{"compound": "wurtzite Zn0.67Mg0.33O with Se on 4.17% of the anion sites", "system": "stress-free, one quasi-random Zn32Mg16O46Se2 cell", "method": "r2SCAN+rVV10", "remark": "not checked against measurements", "thickness-mode electromechanical coupling coefficient kt² [%]": 13.4}
{"compound": "gas-phase ligand-exchange reaction SnH(CH3)3 + BH3 → SnH2(CH3)2 + BH2CH3", "method": "r2SCAN-D4//ωB97X-D3(BJ)", "remark": "not checked against measurements", "298 K reaction enthalpy [kJ/mol]": -36.6}
{"compound": "bare Si0.5Ge0.5(100) in the p(2×2) buckled-dimer reconstruction", "system": "Cl atom (bonded to Si of the surface) of reacted BCl3 (split into BCl2 (on Ge) and Cl (on Si)), coverage = 0.82/nm2", "method": "PBEsol ΔSCF on r2SCAN+rVV10 geometries", "remark": "not checked against measurements; one random arrangement of the alloy; other products may be lower", "ΔBE(Cl 2p3/2) vs. Cl bonded to B in BCl3(g) [eV]": -3.05}
{"compound": "Ru substituting for Cu at the coincidence interface of Al-terminated θ-CuAl2(001) with O-terminated α-quartz SiO2(0001)", "system": "one solute atom per 1.08 nm², matched at 3:5 surface cells, rotated by 15°, SiO2 strained by 3.5% and -0.4%", "method": "RPBE", "remark": "the same calculation in r2SCAN missed its lab check; an idealized interface, with no sites tried inside the SiO2; the partner has distorted; the conductor would break within itself first; the fracture surfaces are metastable; the bare oxygen-rich face may have a lower form", "change in Griffith work of interfacial separation per solute atom (Rice-Wang, negative if embrittling), solute on the CuAl2 fracture surface [eV]": 0.23}
{"compound": "fluorinated (-111) facet of m-ZrO2 carrying 18.0 F per square nanometre", "system": "reaction ZrBr2* + F* + SiBr4(g) → ZrBr3* + SiFBr3(g) at a top Zr atom (originally bonded to 6 F; already out on the surface, 6.4 Å from its lattice site), for a reconstructed variant of the surface, lateral cell area 1.33 nm²", "method": "r2SCAN+rVV10", "remark": "not checked against measurements; the surface has many rebuilt forms, and lower ones may exist; the surface is metastable, as it has a lower form", "reaction energy of the ligand uptake step [eV]": -0.30}
{"compound": "interstitial O near the interface of SiO2 on Si(111)", "system": "0.9 Å into the Si from interface 1, bonded to 2 Si at charge 0, Fermi level at the VBM of Si, against O2 molecules", "method": "HSE06", "remark": "one site in one model; the defect moves or rebonds away from this site; not checked against measurements", "formation energy of the defect with charge q = 0 [eV]": -3.23}
{"compound": "amorphous HfOF2", "system": "reaction Hf* + 4 F* + C2H6(g) → Hf vacancy + HfF3(C2H5)(g) + HF(g) at a top Hf atom (originally bonded to 6 F), A = 1.39 nm² per surface cell", "method": "RPBE//r2SCAN+rVV10", "remark": "r2SCAN+rVV10 missed its lab check on which materials etch; one site of one small amorphous model", "total reaction energy per atom removed [eV]": 3.08}
{"compound": "wurtzite GaN", "space_group": "P63mc", "system": "As on N's site next to Li on Ga's site, in its lowest form at each charge", "method": "r²SCAN", "remark": "not checked against measurements", "trap level Et − Ev (1−/2−) [eV]": 1.70, "pressure derivative of the (-1/-2) level position above the valence-band maximum [meV/GPa]": 13, "d(EC − ET)/dp, -1/-2 level [meV/GPa]": 23}